Computed values

Task: estimate the rev-vdW-DF2 result for the band of the Mo-Cl stretch of Cl bonded to Mo (mixed with the skeletal bend at Mo bonded to Cl, two O and Si; one mode per cell) at the reacting site after the step Si-H* + MoO2Cl2 → Si-MoO2Cl* + HCl on Si(111), with one H on each top Si atom (1.2 nm² cell) (remark: the product may have lower forms).
Answer: mean length of the bonds involved in the stretch 2.262 Å

Task: estimate the r2SCAN+rVV10 result for the band of the Si-O stretch of OH bonded to Si (mixed with the motion of the slab's own bonds; the lower in wavenumber of 2 such; one mode per cell) at the reacting site before the step O-H* + O-Hf(C5H5)(NMe2)2* → (O)2Hf(C5H5)(NMe2)* + HNMe2 (earlier: HfCp(NMe2)3 binds at O-H and loses NMe2 as HNMe2) on a-SiO$_{2}$ with 4.1 surface OH sites per nm² (simulation cell of 1.5 nm²) (remark: one small patch, and a learned potential made the glass).
Answer: mean length of the bonds involved in the stretch 1.633 Å, longitudinal Cartesian force constant between the bonded atoms 25.1 eV/Å² and share of the assigned vibration in the band 62 %

Q: What does GGA-PBEsol give for the band of the Hf-N stretch of N bonded to two C and Hf (mixed with the rock of CH3 bonded to N; skeletal bend at N bonded to two C and Hf; the 2nd highest in wavenumber of 3 such; one mode per cell) at the reacting site after the step O-H* + Hf(NEtMe)4 → O-Hf(NEtMe)3* + HNEtMe on Ge(100)-(2×1):H,OH (one of each per dimer, OH at the same end of every dimer in a row) (simulation cell of 1.3 nm²) (remark: the product may have lower forms)?
A: The mean length of the bonds involved in the stretch is 2.048 Å.

Q: What does r2SCAN+rVV10 give for the band of the symmetric N-H stretch of weakly hydrogen-bonded NH2 bonded to Si (one mode per cell) at the reacting site after the step N-H* + HfCp(NMe2)3 → N-Hf(C5H5)(NMe2)2* + HNMe2 on β-Si$_{3}$N$_{4}$(0001) surface terminated with 6.0 NH$_{2}$ and 6.0 NH per nm² (simulation cell of 1.5 nm²) (remark: the product may have lower forms)?
A: The mean length of the bonds involved in the stretch is 1.012 Å, the longitudinal Cartesian force constant between the bonded atoms is 41.7 eV/Å² and the hydrogen-to-nitrogen distance in the hydrogen bond is 2.28 Å.

Task: estimate the rev-vdW-DF2 result for the band of the symmetric Ru-F stretch of F bonded to three Ru (one mode per cell) at the reacting site after the step MoF6 → MoF5* + F* on uncovered (0001) face of ruthenium (simulation cell of 1.0 nm²) (remark: the product may have lower forms).
Answer: mean length of the bonds involved in the stretch 2.256 Å